Simulation summary

Crystal; Space group; Method; Theoretical density [g/cc]; ΔE vs. competing phases [meV/atom]; Crystal binding energy relative to isolated atoms [eV atom⁻¹]
BaCsCl₃; P4/mbm; r2SCAN+rVV10; 3.20; 86; 4.06
ScLaCaO₄; C2/m; DFT (PBE); 4.73; 81; 6.52